{"compound": "V5N6", "space_group": "P63/mcm", "method": "DFT-r2SCAN", "shear modulus of elasticity [GPa]": 177, "elastic modulus (E) [GPa]": 438}
{"compound": "YInO3", "space_group": "P63cm", "system": "ion: Cu, by: interstitial, directions: 1", "method": "a search for hops corrected in HSE06 (with a learned potential, which alone relaxed some or all structures)", "lowest barrier to long-range interstitial Cu migration with the HSE06 hybrid functional [eV]": 0.72}
{"compound": "ordered NaBa1.5Ca2.5B3N6(10-1)", "space_group": "P2/m", "method": "DFT-r2SCAN", "surface formation energy [J/m^2]": 1.1}
{"compound": "ordered Tl3CdBr1.5Cl3.5(001)", "space_group": "Pm", "method": "r2SCAN+rVV10", "surface formation energy [J/m^2]": 0.2}
{"compound": "ordered Ga0.75Al0.25P", "space_group": "I-42m", "method": "DFT-HSE06", "calculated VBM–CBM gap [eV]": 2.3}
{"compound": "BaCN2(11-20)", "space_group": "R3c", "method": "DFT-r2SCAN", "valence band maximum below the vacuum level [eV]": 4.2}
{"compound": "InO2Rb(110)", "space_group": "Pna21", "method": "DFT-r2SCAN", "surface formation energy [J/m^2]": 0.7}
{"compound": "Ca5LaCoGe5", "space_group": "P21/m", "method": "DFT-r2SCAN", "crystal density [g/cm³]": 4.17, "E_hull (compound itself excluded from the hull) [meV atom⁻¹]": 120, "crystal binding energy relative to isolated atoms [eV atom⁻¹]": 3.83, "DOS(EF) [per eV per atom]": 0.09}